Computed values

Within r2SCAN with HSE06 band edges, TiSi on Si(111), with segregated Al (remark: this method failed its lab check) is found to have an n-type barrier height of 0.53 eV and a p-type barrier height of 0.59 eV.
Ca(001) on an AlN(101̄0) substrate was studied in r2SCAN+rVV10 with HSE06 band edges, where its n-type barrier height equals 2.12 eV.
Within r2SCAN with HSE06 band edges, Ta₅Si₃ on top of Ge(001) is found to have an n-type barrier height of 0.58 eV and a p-type barrier height of 0.07 eV.
Within r2SCAN+rVV10 with HSE06 band edges, the Mo(100)–WSSe monolayer (S side down) interface (remark: this method failed a lab check: a barrier's change between two contacts, against spectra) is found to have an n-type barrier height of 0.535 eV and a p-type barrier height of 1.395 eV.
Nb3Sb on AlGaSb2(110) was studied in r2SCAN with HSE06 band edges (remark: this method failed its lab check), where its n-type barrier height equals 0.63 eV and its p-type barrier height equals 0.22 eV.
TiSb₂ on top of AlN(0001) was studied in r2SCAN with HSE06 band edges (remark: this method failed its lab check), where its n-type barrier height equals 2.11 eV and its p-type barrier height equals 3.50 eV.
Ba₂TiO₄(010) contacted by YAg(110) was studied in r2SCAN+rVV10 with HSE06 band edges (remark: this method failed a lab check: a barrier's change between two metals on one substrate), where its n-type barrier height equals 1.79 eV and its p-type barrier height equals 3.97 eV.
Pb(001) on a SnO₂(100) substrate was studied in r2SCAN+rVV10 with HSE06 band edges, where its n-type barrier height equals -0.76 eV.
Zr(0001) on an AlF₃(112̄0) substrate was studied in r2SCAN+rVV10 with HSE06 band edges (remark: the interface didn't stay intact), where its n-type barrier height equals 2.89 eV.
Within r2SCAN with HSE06 band edges, NiSi on top of Si(001), with interfacial Sc (remark: this method failed its lab check) is found to have an n-type barrier height of 0.41 eV and a p-type barrier height of 0.71 eV.
Hf₂N₂S(0001) contacted by IrGe₄(0001) was studied in r2SCAN+rVV10 with HSE06 band edges (remark: this method failed a lab check: a barrier's change between two metals on one substrate), where its n-type barrier height equals -0.10 eV and its p-type barrier height equals 1.85 eV.
RbNdSe₂(101̄4) contacted by hexagonal NbN(101̄0) was studied in r2SCAN+rVV10 with HSE06 band edges (remark: this method failed a lab check: a barrier's change between two metals on one substrate; 4f levels left out), where its n-type barrier height equals 2.20 eV and its p-type barrier height equals 0.31 eV.
Pt(001) on Y2SiO5(001) (X2 oxyorthosilicate structure) was studied in r2SCAN+rVV10 with HSE06 band edges, where its n-type barrier height equals 4.09 eV.
monoclinic ZrO₂(111̄) contacted by TiB(001) was studied in r2SCAN+rVV10 with HSE06 band edges (remark: this method failed a lab check: a barrier's change between two metals on one substrate), where its n-type barrier height equals 1.31 eV and its p-type barrier height equals 3.89 eV.
BaWO₄(101) contacted by Nb₂AlC(0001) was studied in r2SCAN+rVV10 with HSE06 band edges (remark: this method failed a lab check: a barrier's change between two metals on one substrate), where its n-type barrier height equals 1.10 eV and its p-type barrier height equals 5.12 eV.
Within r2SCAN+rVV10 with HSE06 band edges, Zn(0001) on AlF3(11−20) (rhombohedral trifluoride structure) is found to have an n-type barrier height of 0.96 eV.
Within r2SCAN with HSE06 band edges, PdGe on Si(001) is found to have an n-type barrier height of 0.62 eV and a p-type barrier height of 0.50 eV.
Within r2SCAN with HSE06 band edges, Hf2Ni on Si(001) (remark: this method failed its lab check) is found to have an n-type barrier height of 0.35 eV and a p-type barrier height of 0.77 eV.
Within r2SCAN+rVV10 with HSE06 band edges, the Zr(101̄0)–phosphorene monolayer interface (remark: the sheet didn't stay whole; this method failed a lab check: a barrier's change between two contacts, against spectra) is found to have an n-type barrier height of 0.95 eV and a p-type barrier height of 0.567 eV.
TaNi₂ on top of AlGaN₂(0001) was studied in r2SCAN with HSE06 band edges (remark: this method failed its lab check), where its n-type barrier height equals 1.13 eV and its p-type barrier height equals 3.06 eV.
InN(101̄0) contacted by Y₂BiO₂(101) was studied in r2SCAN+rVV10 with HSE06 band edges (remark: this method failed a lab check: a barrier's change between two metals on one substrate), where its n-type barrier height equals -0.70 eV and its p-type barrier height equals 1.39 eV.
MgO(100) contacted by TmTl(100) was studied in r2SCAN+rVV10 with HSE06 band edges (remark: this method failed a lab check: a barrier's change between two metals on one substrate; 4f levels left out), where its n-type barrier height equals 1.46 eV and its p-type barrier height equals 5.23 eV.
Within r2SCAN with HSE06 band edges, Rh₂Si on top of AlGaN₂(101̄0) (remark: this method failed its lab check) is found to have an n-type barrier height of 2.04 eV and a p-type barrier height of 2.15 eV.
Within r2SCAN+rVV10 with HSE06 band edges, ZnO(101̄0) contacted by CoSi(111) (remark: this method failed a lab check: a barrier's change between two metals on one substrate) is found to have an n-type barrier height of 0.22 eV and a p-type barrier height of 2.30 eV.